Simulation summary

Compound & Space group & Case & Method & Remark & Result \\
\hline
lead zirconium oxide PbZrO₄ & P2/c, monoclinic & hydrogen at an interstitial site & r²SCAN+rVV10, against HSE06's band edges & - & donor ionization energy 0.41 eV; acceptor level position above E_v 2.98 eV; deepest defect energy level (above the VBM or below the CBM, whichever is closer) 0.41 eV; H⁺ interstitial formation energy at the valence band edge -2.49 eV \\
calcium zirconium oxide Ca₂ZrO₄ & Pbam, orthorhombic & bromine at an interstitial site & r²SCAN, against HSE06's band edges & - & donor ionization energy 3.42 eV; acceptor level position above E_v 2.05 eV; deepest defect energy level (above the VBM or below the CBM, whichever is closer) 2.05 eV \\
zinc tantalum nitride Zn₂TaN₃ & Cmc2₁, orthorhombic & oxygen at an interstitial site & r²SCAN, against HSE06's band edges & - & donor ionization energy 2.67 eV; acceptor level position above E_v 2.14 eV; deepest defect energy level (above the VBM or below the CBM, whichever is closer) 1.35 eV \\
Ag₃SbS₄ & Pmn2₁, orthorhombic & substitutional platinum on the silver site & r²SCAN, against HSE06's band edges & - & donor ionization energy 0.61 eV; deepest defect energy level (above the VBM or below the CBM, whichever is closer) 0.58 eV; peak emission energy E_em of the defect 0.45 eV; classical capture barrier height in the configuration coordinate diagram 0.32 eV \\
mercury cadmium sulfide HgCd₄S₅ & R3m, rhombohedral & substitutional antimony on the sulfur site & r²SCAN, against HSE06's band edges & - & donor ionization energy 0.67 eV; acceptor level position above E_v 0.94 eV; deepest defect energy level (above the VBM or below the CBM, whichever is closer) 0.67 eV \\
rubidium erbium zinc selenide RbErZnSe₃ & Cmcm, orthorhombic & substitutional bismuth on the selenium site & r²SCAN+rVV10, against HSE06's band edges & 4f levels left out & donor ionization energy 2.18 eV; acceptor level position above E_v 1.67 eV; deepest defect energy level (above the VBM or below the CBM, whichever is closer) 1.37 eV \\
barium bismuth oxide BaBi₂O₆ & P3̄1m, trigonal & substitutional lithium on the bismuth site & r²SCAN, against HSE06's band edges & - & donor ionization energy 0.98 eV; acceptor level position above E_v 2.74 eV; deepest defect energy level (above the VBM or below the CBM, whichever is closer) 0.98 eV \\
zinc titanium oxide Zn₂Ti₃O₈ & P6₃mc, hexagonal & substitutional scandium on the titanium site & r²SCAN, against HSE06's band edges & - & donor ionization energy 3.33 eV; acceptor level position above E_v 0.71 eV; deepest defect energy level (above the VBM or below the CBM, whichever is closer) 0.71 eV \\
Ba2Ta2O7 & Cmcm & Ga on Ta's site & r²SCAN, against HSE06's band edges & - & donor ionization energy 2.75 eV; acceptor level position above E_v 2.15 eV; deepest defect energy level (above the VBM or below the CBM, whichever is closer) 2.15 eV \\
SnTaO3 & C2 & interstitial P & a hydrogen-like model (on r²SCAN's band mass) & a hydrogen-like estimate & donor ionization energy 0.00 eV; deepest defect energy level (above the VBM or below the CBM, whichever is closer) 0.01 eV \\
In₄CdSb₄Se & R3m, rhombohedral & arsenic at an interstitial site & r²SCAN+rVV10, against HSE06's band edges & - & donor ionization energy 0.20 eV; acceptor level position above E_v 0.12 eV; deepest defect energy level (above the VBM or below the CBM, whichever is closer) 0.12 eV \\
bismuth orthosilicate (Bi₄Si₃O₁₂) & I4̄3d, cubic & magnesium at an interstitial site & r²SCAN, against HSE06's band edges & - & donor ionization energy 2.09 eV; deepest defect energy level (above the VBM or below the CBM, whichever is closer) 2.09 eV \\
monoclinic gallia & - & substitutional cobalt on the gallium site & r²SCAN, against HSE06's band edges & - & donor ionization energy 2.77 eV; acceptor level position above E_v 3.20 eV; deepest defect energy level (above the VBM or below the CBM, whichever is closer) 1.41 eV \\
HgZn3S4 & Pmn21 & Sb on S's site & r²SCAN, against HSE06's band edges & - & donor ionization energy 1.70 eV; acceptor level position above E_v 1.16 eV; deepest defect energy level (above the VBM or below the CBM, whichever is closer) 1.16 eV \\
strontium aluminum oxide Sr₂Al₂O₅ & Ima2, orthorhombic & substitutional nickel on the aluminum site & r²SCAN, against HSE06's band edges & - & donor ionization energy 3.95 eV; acceptor level position above E_v 1.61 eV; deepest defect energy level (above the VBM or below the CBM, whichever is closer) 1.61 eV \\
Sn3O4 & P21/c & interstitial Mg & r²SCAN+rVV10, against HSE06's band edges & - & donor ionization energy 0.51 eV; deepest defect energy level (above the VBM or below the CBM, whichever is closer) 0.51 eV \\
Sn₂Be₂AsP₃ & C2, monoclinic & cobalt at an interstitial site & r²SCAN, against HSE06's band edges & - & donor ionization energy 0.77 eV; acceptor level position above E_v 1.27 eV; deepest defect energy level (above the VBM or below the CBM, whichever is closer) 0.70 eV \\
strontium scandium oxide Sr₂Sc₂O₅ & C2/m, monoclinic & substitutional germanium on the scandium site & r²SCAN, against HSE06's band edges & - & donor ionization energy 1.60 eV; acceptor level position above E_v 3.66 eV; deepest defect energy level (above the VBM or below the CBM, whichever is closer) 1.60 eV \\
calcium gallium oxide Ca₅Ga₆O₁₄ & Cmc2₁, orthorhombic & sodium at an interstitial site & a hydrogen-like model (on r²SCAN's band mass) & a hydrogen-like estimate & donor ionization energy 0.05 eV; deepest defect energy level (above the VBM or below the CBM, whichever is closer) 0.05 eV \\
Au₂Se₃O₁₀ & Cmc2₁, orthorhombic & substitutional vanadium on the selenium site & r²SCAN+rVV10, against HSE06's band edges & - & donor ionization energy 0.90 eV; acceptor level position above E_v 1.78 eV; deepest defect energy level (above the VBM or below the CBM, whichever is closer) 0.90 eV; peak emission energy E_em of the defect 1.33 eV; classical capture barrier height in the configuration coordinate diagram 0.98 eV \\
Si2ON2 & Cmc21 & interstitial Ni & r²SCAN, against HSE06's band edges & - & donor ionization energy 2.85 eV; acceptor level position above E_v 4.86 eV; deepest defect energy level (above the VBM or below the CBM, whichever is closer) 2.85 eV \\
Ca3SiO & Pnma & interstitial Co & r²SCAN, against HSE06's band edges & - & donor ionization energy 0.25 eV; deepest defect energy level (above the VBM or below the CBM, whichever is closer) 0.25 eV \\
SnMg₂GeP₄ & I4̄, tetragonal & substitutional manganese on the germanium site & r²SCAN, against HSE06's band edges & - & donor ionization energy 1.75 eV; acceptor level position above E_v 0.87 eV; deepest defect energy level (above the VBM or below the CBM, whichever is closer) 0.87 eV \\
MgHfN2 & I41/amd & Sb on Hf's site & a hydrogen-like model (on r²SCAN's band mass) & a hydrogen-like estimate & donor ionization energy 0.00 eV; deepest defect energy level (above the VBM or below the CBM, whichever is closer) 0.00 eV \\
ZnCdSi₂P₄ & I4̄, tetragonal & substitutional iron on the silicon site & r²SCAN, against HSE06's band edges & - & donor ionization energy 1.80 eV; acceptor level position above E_v 0.74 eV; deepest defect energy level (above the VBM or below the CBM, whichever is closer) 0.74 eV \\
InZnAsSe & R3m, rhombohedral & platinum at an interstitial site & r²SCAN+rVV10, against HSE06's band edges & - & donor ionization energy 0.76 eV; deepest defect energy level (above the VBM or below the CBM, whichever is closer) 0.26 eV \\
Ga₂Cu₂Te₃S & C2, monoclinic & substitutional manganese on the copper site & r²SCAN+rVV10, against HSE06's band edges & - & donor ionization energy 0.07 eV; deepest defect energy level (above the VBM or below the CBM, whichever is closer) 0.07 eV \\
indium tungsten oxide In₆WO₁₂ & R3̄, rhombohedral & substitutional fluorine on the oxygen site & r²SCAN, against HSE06's band edges & - & donor ionization energy 0.21 eV; deepest defect energy level (above the VBM or below the CBM, whichever is closer) 0.21 eV \\
HgCuAgSiSe₄ & I4̄, tetragonal & substitutional rhodium on the silicon site & r²SCAN, against HSE06's band edges & - & donor ionization energy 0.11 eV; deepest defect energy level (above the VBM or below the CBM, whichever is closer) 0.11 eV \\
strontium calcium oxide SrCa₂O₃ & P3̄m1, trigonal & carbon at an interstitial site & r²SCAN, against HSE06's band edges & - & donor ionization energy 2.52 eV; acceptor level position above E_v 3.70 eV; deepest defect energy level (above the VBM or below the CBM, whichever is closer) 2.48 eV \\
magnesium mercury telluride MgHgTe₂ & R3m, rhombohedral & native magnesium interstitial & a hydrogen-like model (on r²SCAN+rVV10's band mass) & a hydrogen-like estimate & donor ionization energy 0.01 eV; deepest defect energy level (above the VBM or below the CBM, whichever is closer) 0.03 eV \\
bismuth molybdenum oxide Bi₁₀Mo₃O₂₄ & C2, monoclinic & iron at an interstitial site & r²SCAN, against HSE06's band edges & - & donor ionization energy 0.79 eV; deepest defect energy level (above the VBM or below the CBM, whichever is closer) 1.67 eV \\